First-principles data

With LDA, we obtain for orthorhombic SnGeSSe in Pmc2_1 (under uniaxial strain of +1.5% in the [001] direction) an energy relative to the unstrained cell of 1.078 meV/atom and a uniaxial stress, positive in tension of 1.016 GPa. With PET-MAD-S 1.6+D3(BJ) (machine-learned potential), we obtain for monoclinic AlGa3O6 in Cm (under uniaxial strain of -0.8% in the [010] direction) an energy relative to the unstrained cell of 0.617 meV/atom and a uniaxial stress, positive in tension of -2.460 GPa. Calculations on PdAu in R-3m (+1.6% biaxial strain in the (0001) plane) with PET-MAD-S 1.6 (machine-learned potential) yield an energy relative to the unstrained cell of 4.344 meV/atom and a mean in-plane stress, positive in tension of 2.596 GPa. With LDA, we obtain for trigonal In2SSe2 in P-3m1 ((0001)-plane biaxial strain: +1%) an energy relative to the unstrained cell of 1.781 meV/atom and a mean in-plane stress, positive in tension of 1.216 GPa. Calculations on monoclinic Ga2NP in Cm (+1.5% strain along [001], no Poisson relaxation) with PET-OMAD-S (machine-learned potential) yield an energy relative to the unstrained cell of 2.120 meV/atom and a uniaxial stress, positive in tension of 2.863 GPa. With PET-OMat-S (machine-learned potential), we obtain for baddeleyite-type TiO2 ((001)-plane biaxial strain: +1.6%) (remark: doubtful: it relaxed to a cell whose proportions differ from the given one's by over 8%) an energy relative to the unstrained cell of -11.41 meV/atom and a mean in-plane stress, positive in tension of -4.330 GPa. Calculations on hexagonal WS2 in P6_3/mmc ((0001)-plane biaxial strain: +1.5%) with PBE+D3(BJ) yield an energy relative to the unstrained cell of 6.978 meV/atom and a mean in-plane stress, positive in tension of 4.303 GPa. With PBE+D3(BJ), we obtain for sphalerite ZnTe ((001)-plane biaxial strain: +1.6%) an energy relative to the unstrained cell of 2.269 meV/atom and a mean in-plane stress, positive in tension of 1.041 GPa. With SevenNet-l3i5 (machine-learned potential), we obtain for tetragonal NbTaC2 in P4/mmm (+1.5% biaxial (110) strain at constant perpendicular cell length) an energy relative to the unstrained cell of 11.98 meV/atom and a mean in-plane stress, positive in tension of 10.90 GPa. With PET-OMat-S (machine-learned potential), we obtain for rhombohedral ZnMgO2 in R-3m ((0001)-plane biaxial strain: -1%) an energy relative to the unstrained cell of 2.119 meV/atom and a mean in-plane stress, positive in tension of -3.467 GPa. Calculations on trigonal Zn2SeTe in P3m1 ((11-20)-plane biaxial strain: +1.5%) with revPBE (remark: doubtful: it includes the strain energy of another functional's geometry) yield an energy relative to the unstrained cell of -1.215 meV/atom. With PET-OMat-S (machine-learned potential), we obtain for monoclinic NiCoFe2 in P2/m (under uniaxial strain of -1% in the [010] direction) an energy relative to the unstrained cell of 0.412 meV/atom and a uniaxial stress, positive in tension of -1.149 GPa.